DFT results

| compound | symmetry | system | method | remark | result |
|---|---|---|---|---|---|
| Cp adsorbed on Si-terminated TiSi(210) (axes b < c < a) | - | - | rev-vdW-DF2 | - | minimum bond length from adsorbed-species carbon to surface titanium 2.38 Å; max. C-C bond length (adsorbate) 1.43 Å |
| a free-standing (101) film of 5 cation layers cut from tetragonal (P42/nmc) HfO2 | - | indexed on a 3.6 × 3.6 × 5.2 Å cell, with 2 × (O replaced by 2 F) on each face per 45 Å² cell | LDA on r2SCAN+rVV10 geometries | not checked against measurements | E_rel of the parent crystal (reference: bulk monoclinic P21/c) 114.6 meV per cation |
| step H₂O* + F* → HF* + OH* on Mo(110) with a preadsorbed F coverage of 10.7 nm⁻² | - | 1.12 nm² cell | optB88-vdW//rev-vdW-DF2 | the same calculation in rev-vdW-DF2 missed its lab check on clean surfaces' barriers; an adsorbed state may be short-lived; the layer has a lower arrangement that the search missed; the layer rearranges into a higher form than its reference, and a lower one may exist | reverse Ea relative to isolated adsorbed products 0.50 eV |
| amorphous InGaZnO4 | - | In atom (neighbours O at 1.99, 2.02, 2.07 and 2.23 Å; nearest metal Zn at 2.97 Å; 2.47 Å from the defect) at an O vacancy (charge +2; the missing O was bonded to 1 In, 1 Ga and 1 Zn; nearest metals Ga at 2.1 Å, Zn at 2.1 Å, In at 2.5 Å, Ga at 3.0 Å and Zn at 3.4 Å) | HSE06 on r2SCAN geometries | such values missed their lab check, which had only other elements; a learned potential made the glass | ¹¹⁵In nuclear quadrupole coupling constant (C_Q) 412 MHz; EFG tensor asymmetry 0.87 |
| β-gallium(III) oxide | - | fluorine interstitial, charge -1 | DFT (r2SCAN) | - | F–Ga distance to the 2 nearest Ga neighbors 1.95 Å; F–Ga bond-stretching stiffness for each of the 2 Ga atoms closest to F 6.2 eV/Å²; minimum fluorine–oxygen separation r_min 2.27 Å; k_stretch(F–O) for the nearest O 6.8 eV/Å²; 2nd to 3rd shortest F–O interatomic distance 2.35 Å; F–O stretching force constant for the 2nd to 3rd nearest O atoms 6.0 eV/Å² |
| Pd₅As | C2/m, #12 | r2SCAN structure, axes a < b < c | PBEsol + Boltzmann transport with a constant relaxation time | the same calculation in r2SCAN missed its lab check on Hall coefficients for a constant mean free path | ordinary RH at 295 K (low-field limit, directional average, negative if electron-like) -0.698 ×10⁻¹⁰ m³/C |
| unmodified cobalt (0001) | - | ordered monolayer of the phosphonic acid C6H7O3P (R-PO(OH)2 → RPO3* + H2, R = phenyl) | BEEF-vdW on rev-vdW-DF2 geometries | not checked against measurements; a small difference, which magnifies errors | ΔE per added molecule (3.17 → 3.81 molecules/nm², ΔE < 0 favorable) -1.4 eV; ΔE per added molecule (3.81 → 4.76 molecules/nm², ΔE < 0 favorable) -1.9 eV |
| SiF₂ on a clean germanium (100) surface, p(2×2) reconstruction with asymmetric (buckled) dimers | - | coverage 0.78 per nm², intact | HSE06-D3//r2SCAN+rVV10 | the same calculation in r2SCAN+rVV10 missed its lab check | ΔE_ads (negative means binding) -1.94 eV |